DFT (r2SCAN) run on Al2O3: α-Al2O3 with 1 Hf, 2 O and 1 H added, and 1 Al removed, in charge state +2, structure e82878 finished: energy difference ΔE with respect to the starting configuration = -0.61 eV
DFT (r2SCAN) run on Si: silicon with 1 C, 2 O and 1 H added, and 1 Si removed, structure e5a2b8 finished: energy difference ΔE with respect to the starting configuration = 0.38 eV
PBEsol run on GaN: the GaN(10−10) surface with 2 Cl and 1 H added, structure 1015a4 finished: energy difference ΔE with respect to the starting configuration = -0.54 eV
PBEsol run on HfO2: polar orthorhombic HfO2 with 1 Al and 3 H added, and 1 Hf removed, structure 0de406 finished: energy difference ΔE with respect to the starting configuration = -0.30 eV
DFT (r2SCAN) run on +2 charge state of defect configuration 483948 in CdTe (2 Cl added, 3 Te removed) finished: energy difference ΔE with respect to the starting configuration = -0.10 eV
DFT (r2SCAN) run on InSe: monolayer InSe with 1 Au and 2 O added, and 1 Se removed, structure 43001a finished: energy difference ΔE with respect to the starting configuration = -3.75 eV
PBEsol run on Cu: the Cu(100) surface with 2 Cu and 1 Si added, structure 8ec272 finished: energy difference ΔE with respect to the starting configuration = -0.47 eV
PBEsol run on SiO2: α-quartz with 1 C, 1 Na and 1 O added, in charge state +1, structure 66ce14 finished: energy difference ΔE with respect to the starting configuration = -0.08 eV